First-principles data

| Compound | Symmetry | Case | Theory | Remark | Result |
|---|---|---|---|---|---|
| RaCd2P2(11-20) surface | P-3m1 | d_slab = 6.6 Å | HSE06 | - | ⟨d_NN⟩ 2.732 angstrom; separation of the film's two opposite outermost atomic planes 4.800 angstrom; shortest nearest-neighbor distance 2.588 angstrom |
| Cd4SSe2Te | Amm2 | nitrogen at the sulfur position (NS), sublattice concentration 1/4 | r²SCAN | - | calculated widest DOS gap near the Fermi level E_F 0.500 eV; calculated HOMO-LUMO gap 0.000 eV |
| Zr6TeSe5 | P-62m | - | HISS+SOC | - | calculated band gap 0.0 eV |
| CaMg8Y3 | P3m1 | neutral yttrium vacancy defect (VY) (next to 3 Ca, 12 Mg and 1 Y), 36-atom supercell, elemental reference states | PBEsol | - | energy of formation 1.5 eV |
| Rh3Cu | P-6m2 | - | HISS | - | density of states within about 0.4 eV of the Fermi energy 0.873 states/eV per atom |
| ScCuB | Cmcm | neutral boron vacancy defect (VB), 30-site supercell | HSE06 | - | density of states within about 0.4 eV of the Fermi energy 0.281 states/eV per atom |
| Ca6Ag16N | Im-3m | hafnium at the calcium position (HfCa), sublattice concentration 1/12 | HSE06 | - | ΔE_sub 1.0 eV |
| Ni3AgSn2Sb(010) surface | Cm | d_slab = 8.2 Å | GAM | - | density of states within about 0.2 eV of the Fermi energy 0.656 states/eV per atom |
| MgPb2Se3(10-10) surface | P-3m1 | d_slab = 10.8 Å | r²SCAN | - | E_vac − E_VBM 4.6 eV |
| WRh2 | Fmmm | - | LDA | - | calculated band gap 0.0 eV |
| YFBr2 | - | neutral fluorine vacancy defect (VF) in a sheet, 36-atom supercell, elemental reference states | HSE06 | - | energy of formation 6.8 eV |
| InAl2P2Sb | P3m1 | - | HSE06 | doubtful: it includes the strain energy of another functional's geometry | E_form -0.4 eV per atom |
| HfFe2B2 | I4/mmm | neutral oxygen interstitial (O_{i}), 40-site supercell | vdW-DF2 | - | density of states within about 0.4 eV of the Fermi energy 0.639 states/eV per atom; near-E_F spin polarization 4.57 %; total magnetic moment per cell 2.525 μ_B; maximum site-projected spin moment 1.529 μ_B |
| Ca2MgO3(001) surface | Immm | d_slab = 4.9 Å | PBEsol | - | electron affinity (EA) 1.6 eV |
| TaAt4 | C2/m | tellurium at the astatine position (TeAt) (site 3 of 3), sublattice concentration 1/24 | TM | doubtful: it includes the strain energy of another functional's geometry | ΔE_sub 0.9 eV |
| YSeF(100) surface | P4/nmm | d_slab = 11.5 Å | HSEsol | - | calculated band gap 2.4 eV |
| AgBiSF2(100) surface | Cmcm | d_slab = 7.6 Å | r²SCAN+D3(BJ) | doubtful: the cells may differ in a second way, such as a distortion that only some of them made, so their differences needn't come from the stated change | surface energy 0.4 J/m2 |
| Fe4Pt5(110) surface | I4/mmm | d_slab = 17.0 Å | PBEsol | - | density of states within about 0.2 eV of the Fermi energy 1.045 states/eV per atom; near-E_F spin polarization -54.39 %; maximum site-projected spin moment 3.170 μ_B |
| ordered InP0.5Sb0.5(100) surface | C2 | d_slab = 4.4 Å | r²SCAN+D3(BJ)-ATM+SOC | - | E_vac − E_VBM 5.3 eV |
| SrCo2GeN | Cmcm | neutral cobalt vacancy defect (VCo), 30-site supercell | r²SCAN | doubtful: the cells may be in different spin or electronic states, so their differences needn't come from the stated change | density of states within about 0.4 eV of the Fermi energy 0.474 states/eV per atom; near-E_F spin polarization 3.03 %; total magnetic moment per cell 1.835 μ_B; maximum site-projected spin moment 1.293 μ_B |
| Mg2AlNb6C3 | Cm | - | PBEsol | doubtful: it relaxed to a cell whose proportions differ from the given one's by over 8% | volume per atom 15 Å3/atom |
| AuAl8 | I4/mmm | - | PBEsol | - | lattice parameter a 8.520 angstrom; c 3.994 angstrom; density ρ 4.728 g/cc; ⟨d_NN⟩ 2.827 angstrom; shortest nearest-neighbor distance 2.825 angstrom |
| MgPd14In | P4/mmm | neutral Pd vacancy (site 1 of 5), 32-atom cell, from the pure elements | MACE-MPA-0 (machine-learned potential) | - | energy of formation 1.4 eV |
| Sc3Ir2Cu(100) surface | Cmmm | d_slab = 4.6 Å | HSE06 | - | calculated band gap 0.0 eV |
| TiW2Mo4Al | R-3m | iron at the molybdenum position (FeMo) (next to 1 Al, 3 Ti and 4 W), sublattice concentration 1/16 | r²SCAN | - | lattice parameter a 4.438 angstrom; c 21.65 angstrom; mean dopant-site bond length (CN = 8) 2.683 angstrom; change in average atomic volume -0.954 % |
| ScPd4As2 | P4_2/mnm | - | PBEsol | without LO-TO splitting | ω_max(Γ) 250 cm-1 |
| BaCaZnNSb | P2_1/m | - | MACE-MPA-0 (machine-learned potential) | - | volume per atom 25 Å3/atom |
| Pt5Ni3Si8 | Pm | neutral platinum vacancy defect (VPt) (site 1 of 5), 32-atom supercell, elemental reference states | BLYP | doubtful: it includes the strain energy of another functional's geometry | energy of formation 0.6 eV |
| D0c Pt3Al | - | - | PBEsol | - | density of states within about 0.4 eV of the Fermi energy 0.517 states/eV per atom |
| MoReS4 | C2/m | two-dimensional crystal, 2-layer slab | GAM | - | density of states within about 0.2 eV of the Fermi energy 0.472 states/eV per atom |
| Si7C(100) surface | I-42m | d_slab = 7.8 Å | r²SCAN | - | E_vac − E_F 4.9 eV |
| CuO(100) surface | I4/m | d_slab = 3.4 Å | r²SCAN | - | calculated band gap 0.0 eV |